Computed values

gamma-AlTi, neutral Ti-on-Al antisite defect (TiAl), simulation box of 32 atoms by PBE → density of states within about 0.4 eV of the Fermi energy 0.946 states/eV per atom
hcp Li (P63/mmc), (0001) surface, 10.0 Å film by r2SCAN → vacuum work function 3.36 eV; vs measured: Li (phase not stated): work function = 2.9 eV (polycrystal, flagged as not well substantiated, field emission)
Ga2AlSbAs2 (Imm2), (100) surface, 4.1 Å film by RPBE (remark: doubtful: it includes the strain energy of another functional's geometry) → surface energy γ 0.37 J/m²
CuAu$_{3}$ (P4/mmm, #123), (110) facet, 8.1-Å-thick slab by PET-OMAD-S (machine-learned potential) → surface energy γ 1.31 J/m²
Os$_{2}$CsO$_{6}$ (I4$_{1}$/amd, #141), neutral vacancy on the O sublattice (VO), 36-atom host supercell, chemical potentials taken from the elemental phases by PBE (remark: doubtful: it includes the strain energy of another functional's geometry) → E$_{f}$ 2.81 eV
SnTlRbF$_{6}$ (P3m1, #156), (11-20) facet, 12.4-Å-thick slab by PBE → E$_{vac}$ − E$_{CBM}$ 2.93 eV
zinc blende SnGe, (110) facet, slab thickness 8.8 Å, H-passivated by PW91 → computed energy band gap 0.54 eV
Ga$_{3}$B$_{2}$As$_{5}$ (Cm, #8) by PBEsol → unit cell dimension a 6.498 Å, b 3.752 Å, lattice parameter c 15.68 Å